Calculated properties

zinc-blende Si0.5Ge0.5, Au on the Si site (Au_Si), ordered alloy, ground-state structure in each charge state
functional: r²SCAN
remark: the spin is unsure; not checked against measurements
transition level above valence band (0/-1): 0.35 eV
pressure coefficient of the transition level's height above the valence band (0/-1): 0 meV/GPa
pressure coefficient of the transition level's depth below the conduction band (0/-1): -17 meV/GPa

GaP, Ge on the P site (Ge_P), defect charge of -1
functional: r²SCAN
Bader charge of Ga (mean over 4 atoms 2.4 Å from the defect's centre): 0.64 e
Bader charge of P (mean over 12 atoms 3.9 Å from the defect's centre): -0.80 e